Simulation summary

amorphous In-Ga-Zn-O (In:Ga:Zn = 1:3:6), nearest metal to an H on metal at interstitial H (charge -1) by DFT-r2SCAN (remark: such values missed their lab check; a learned potential made the glass; some sites include a lasting rearrangement of the glass; most sites probably have a lower form) -> average magnitude of C_Q(⁶⁷Zn) over 9 such Zn sites 17.2 MHz, smallest magnitude of C_Q = e²qQ/h for ⁶⁷Zn among 9 sites where the species is Zn 10.8 MHz, highest absolute value of C_Q(⁶⁷Zn) across 9 Zn-occupied sites 27.9 MHz, variability (1 SD) in the magnitude of the ⁶⁷Zn QCC (C_Q) across 9 Zn-occupied sites 5.3 MHz, ⁷¹Ga nuclear quadrupole coupling constant C_Q (mean absolute value, 7 sites with Ga in that position) 19.9 MHz, minimum magnitude of C_Q(⁷¹Ga) over 7 such Ga sites 13.5 MHz
hydrogenated amorphous silicon-carbon alloy (a-SiC:H) with 42 at.% H (model composition Si40C44H60), reaction Si-CH3 + H2 → Si-H + CH4 of one molecule with one Si-CH3 bond, at one 1.88 Å bond picked as typical, with the attacked Si bonded to 4 C, and the leaving C to 3 H and 1 Si at angles of 106°, 108° and 120° to the bond, before the molecule comes by r2SCAN+rVV10 (remark: the glass is a bond-switching model) -> Bader atomic charge Q of the attacked silicon centre 2.78 e, Bader charge on the leaving C atom -0.73 e